DFT results

Sn₃Ge₃N₈ (space group Pm, no. 6), neutral vacancy on the Sn sublattice (site 1 of 3), 28-atom cell | r2SCAN | total magnetic moment per cell 4 Bohr magnetons | largest single-site spin moment (m_max) 0.636 Bohr magnetons
RbBiF6 (space group R-3), neutral F interstitial, under +2% of biaxial strain in the (0001) plane, 24-atom cell | LDA | total magnetic moment per cell 1 Bohr magnetons | largest single-site spin moment (m_max) 0.494 Bohr magnetons
Al₁₀CuLiO₁₆ (space group P2/m, no. 10), Al-site Zn (site 4 of 5), 1 in 10 | PBE+D3(BJ) | total magnetic moment per cell 1 Bohr magnetons | largest single-site spin moment (m_max) 0.622 Bohr magnetons
wurtzite AlN (space group P63mc), neutral Al interstitial, 48-atom cell | PBE | total magnetic moment per cell 1 Bohr magnetons | largest single-site spin moment (m_max) 0.035 Bohr magnetons
Ga5AlN6 (space group P31m), C substituting for N (site 3 of 3), 5.56% C | mBJ | total magnetic moment per cell 1 Bohr magnetons | largest single-site spin moment (m_max) 0.314 Bohr magnetons
hexagonal cadmium(II) sulfide, S-site Bi, 1 in 18 | RPBE | total magnetic moment per cell 1 Bohr magnetons | largest single-site spin moment (m_max) 0.489 Bohr magnetons
indium(I) tetrafluoroborate (space group Pnma, no. 62), F-site O (site 3 of 3), 1 in 16 | PBE (remark: doubtful) | total magnetic moment per cell 1 Bohr magnetons | largest single-site spin moment (m_max) 0.149 Bohr magnetons
B₂SbAs (space group R3m, no. 160), neutral vacancy on the B sublattice (next to 1 As and 3 Sb), 32-atom cell | LDA (remark: doubtful) | total magnetic moment per cell 0.247 Bohr magnetons | largest single-site spin moment (m_max) 0.083 Bohr magnetons
AlGaCu₂O₄ (space group P3̄m1, no. 164), neutral vacancy on the Cu sublattice, under -1.2% of biaxial strain in the (0001) plane, 32-atom cell | PBE+D3 (remark: doubtful) | total magnetic moment per cell 0.004 Bohr magnetons | largest single-site spin moment (m_max) 0.001 Bohr magnetons
VZrS₄ (space group P6̄m2, no. 187), S-site Cl (next to 3 Zr), under +1% of biaxial strain in the (0001) plane, 1 in 16 | HSE06 | total magnetic moment per cell 3.366 Bohr magnetons | largest single-site spin moment (m_max) 1.160 Bohr magnetons
Na2ZnHfO4 (space group C2/m), La substituting for Hf, 16.7% La | B3LYP (remark: doubtful) | total magnetic moment per cell 0.500 Bohr magnetons | largest single-site spin moment (m_max) 0.056 Bohr magnetons
antimony selenide iodide (space group Pnma, no. 62), I-site S, 1 in 8 | r²SCAN+D4 | total magnetic moment per cell 1 Bohr magnetons | largest single-site spin moment (m_max) 0.169 Bohr magnetons
ZnHgSeTe (space group R3m, no. 160), Zn-site Ag, 1 in 7 | PBE (remark: doubtful) | total magnetic moment per cell 0.000 Bohr magnetons | largest single-site spin moment (m_max) 0.000 Bohr magnetons
Zr₂HfSe₆ (space group P3̄m1, no. 164), Zr-site Nb, 25% Nb | r2SCAN (remark: doubtful: the moment doesn't fit the electron count, so bands are partly filled on this k-mesh) | total magnetic moment per cell 0.795 Bohr magnetons | largest single-site spin moment (m_max) 0.618 Bohr magnetons
SnGeSi2O8 (space group Cmmm), neutral Si vacancy, 24-atom cell | PW91 (remark: doubtful: the moment doesn't fit the electron count, so bands are partly filled on this k-mesh) | total magnetic moment per cell 3.882 Bohr magnetons | largest single-site spin moment (m_max) 0.499 Bohr magnetons
ZrHf₃O₈ (space group I4̄2m, no. 121), Hf-site Bi (site 1 of 2), 1 in 6 | mBJ | total magnetic moment per cell 1 Bohr magnetons | largest single-site spin moment (m_max) 0.168 Bohr magnetons
TiBi₂PbO₆ (space group R3, no. 146), neutral vacancy on the Bi sublattice (site 1 of 2), 30-atom cell | PBEsol (remark: doubtful: the moment doesn't fit the electron count, so bands are partly filled on this k-mesh) | total magnetic moment per cell 0.876 Bohr magnetons | largest single-site spin moment (m_max) 0.155 Bohr magnetons
nickel thiophosphate (space group C2/m, no. 12), neutral S antisite on the P site, 30-atom cell | PBE (remark: doubtful) | total magnetic moment per cell 0.145 Bohr magnetons | largest single-site spin moment (m_max) 1.014 Bohr magnetons
Li2TaNbO6 (space group R3), neutral Li vacancy (site 1 of 2), 40-atom cell | PBEsol | total magnetic moment per cell 1 Bohr magnetons | largest single-site spin moment (m_max) 0.081 Bohr magnetons
orthorhombic lead dichloride, Pb-site Au, 1 in 8 | LDA | total magnetic moment per cell 1 Bohr magnetons | largest single-site spin moment (m_max) 0.375 Bohr magnetons
Ca3BN3 (space group P4/mmm), neutral N vacancy (5-fold site), 28-atom cell | PBE (remark: doubtful) | total magnetic moment per cell 1 Bohr magnetons
Ga₃InSe₄ (space group P3m1, no. 156), Se-site P (site 4 of 4), 1 in 16 | HSE06 (remark: doubtful) | total magnetic moment per cell 0.500 Bohr magnetons | largest single-site spin moment (m_max) 0.111 Bohr magnetons
wurtzite indium(III) phosphide, In-site Ge, 1 in 18 | r2SCAN (remark: doubtful) | total magnetic moment per cell 0.250 Bohr magnetons | largest single-site spin moment (m_max) 0.029 Bohr magnetons
boron nitride (space group P6̄m2, no. 187), neutral vacancy on the B sublattice (site 1 of 2), 48-atom cell | rev-vdW-DF2 | total magnetic moment per cell 2.999 Bohr magnetons | largest single-site spin moment (m_max) 0.554 Bohr magnetons
diamond cubic Si (space group Fd-3m), Bi substituting for Si, 1 in 32 | LDA (remark: doubtful) | total magnetic moment per cell 0.000 Bohr magnetons | largest single-site spin moment (m_max) 0.000 Bohr magnetons
CrKRb₂F₆ (space group Fm3̄m, no. 225), Cr-site Co, 1 in 4 | PBE | total magnetic moment per cell 9 Bohr magnetons | largest single-site spin moment (m_max) 2.758 Bohr magnetons
AlScMgO₄ (space group R3m, no. 160), neutral vacancy on the Al sublattice, 28-atom cell | WC | total magnetic moment per cell 3 Bohr magnetons | largest single-site spin moment (m_max) 0.419 Bohr magnetons
Al₂PAs (space group R3m, no. 160), neutral As interstitial, 28-atom cell | optB86b-vdW (remark: doubtful: the moment doesn't fit the electron count, so bands are partly filled on this k-mesh) | total magnetic moment per cell 0.829 Bohr magnetons | largest single-site spin moment (m_max) 0.144 Bohr magnetons
Mg2Zr3O8 (space group P63mc), neutral Mg-on-Zr antisite, 26-atom cell | rSCAN | total magnetic moment per cell 2 Bohr magnetons | largest single-site spin moment (m_max) 0.673 Bohr magnetons
Ni6GaSi (space group P4/mmm), Pt substituting for Ni (next to 8 Ni and 4 Si), 16.7% Pt | PBE | total magnetic moment per cell 0.808 Bohr magnetons | largest single-site spin moment (m_max) 0.177 Bohr magnetons
willemite-II trisilicon tetranitride, Si-site Ga, 8.33% Ga | PBE (remark: doubtful) | total magnetic moment per cell 1 Bohr magnetons
ZnCd₅S₅Se (space group P2, no. 3), S-site As (site 2 of 3), 1 in 10 | r2SCAN (remark: doubtful) | total magnetic moment per cell 0.333 Bohr magnetons | largest single-site spin moment (m_max) 0.082 Bohr magnetons